Calculated properties

With vdW-DF3-opt2, we obtain for ordered Cd$_{0.8}$Hg$_{0.2}$Te in Cm (remark: doubtful: it includes the strain energy of another functional's geometry) a formation energy from the elements of -0.31 eV/atom. Calculations on Bi$_4$STe$_2$Se$_3$ in Cm with rev-vdW-DF2 yield a formation energy from the elements of -0.33 eV/atom. With LDA, we obtain for VTaO$_4$ in P2$_1$/c a formation energy from the elements of -3.03 eV/atom. With LDA, we obtain for Ta$_3$Nb$_4$N$_7$ in P3m1 a formation energy from the elements of -1.58 eV/atom.